First-principles data

Compound, Symmetry, System, Theory, Remark, ΔE_sub [eV]
AuCrSe4, P2/m, "Nb_Cr, site fraction 1/4", DFT (r2SCAN), doubtful, 0.22
Cd2SSe, Pmm2, "In_Cd (site 5 of 6), site fraction 1/16", PET-OMat-S (machine-learned potential), -, 0.42
Ag3Au2Mg4, P-3m1, "Hg_Ag (14-fold site), site fraction 1/12", MS0, doubtful: it includes the strain energy of another functional's geometry, -0.11
Ga4CuNi, Fmmm, "Zn_Ni, site fraction 1/4", GAM, -, 1.34
AlIn2As3, C222_1, "Si_As (next to 2 Al and 2 In), site fraction 1/12", PET-OMAD-S (machine-learned potential), -, 1.47
Al2LaCaSi2, P-3m1, "Hf_Ca, site fraction 1/4", hybrid DFT (HSE06), -, 0.54
A15 PtTi3, -, "Zn_Pt, site fraction 1/8", N12, -, 2.04
Y4SnN2S, P-6m2, "Se substituting for S, 1 in 4", hybrid DFT (HSE06), -, 0.63
Zr6B2CS3, P-1, "Se_S (site 1 of 2), site fraction 1/9", DFT (r2SCAN), -, 0.77
BaP3, P2_1/c, "Sr_Ba, site fraction 1/8", DFT (PBEsol), -, 0.31
thortveitite-type Sc2Ge2O7, C2/m, "Te substituting for Ge, 1 in 6", rev-vdW-DF2, doubtful: it includes the strain energy of another functional's geometry, 3.40
VNbO5, Pnma, "Br_O (site 3 of 4), site fraction 1/20", DFT (r2SCAN), -, 2.71
Ga3AlAs4, Pmm2, "Si substituting for Ga (site 2 of 2), 1 in 12", AM05, doubtful: it includes the strain energy of another functional's geometry, 1.46
Sc5Ge2Te2, Cmce, "As_Ge, site fraction 1/8", DFT (PBEsol), -, -0.64
PdRuGeSi, Pmn2_1, "Zn_Si, site fraction 1/8", hybrid DFT (HSE06), doubtful: it includes the strain energy of another functional's geometry, 1.75
AlRuSr2O6, Fm-3m, "Ba_Sr, site fraction 1/8", DFT (PBEsol), not the ground state, 0.29
Sn6Ge5Si, P3m1, "Ga_Ge (site 2 of 5), site fraction 1/15", DFT (PBEsol), -, -0.38
FeSi-type ruthenium monosilicide, -, "Cd_Si, site fraction 1/16", hybrid DFT (HSE06), doubtful: it includes the strain energy of another functional's geometry, 3.94
Au3Lu3Sb4, I-43d, "As_Sb, site fraction 1/16", MACE-MPA-0 (machine-learned potential), -, 0.07
In7ScN8, C2/m, "C_N (site 1 of 4), site fraction 1/16", DFT (r2SCAN), -, 3.31
Ru2YGe2, I4/mmm, "Sb_Ge, site fraction 1/10", PET-OMAD-S (machine-learned potential), -, 0.73
Ni7CoSi2Ge2, Pm, "Fe_Ni (next to 1 Co, 1 Ge, 7 Ni and 4 Si), site fraction 1/14", r2SCAN+rVV10, -, 1.01
L12 CuAu3, -, "Pb_Au, site fraction 1/24", DFT (PBEsol), -, 0.80
silver aluminum selenide, P-4m2, "Zn_Ag, site fraction 1/8", MS-PBEl, doubtful: it includes the strain energy of another functional's geometry, 0.73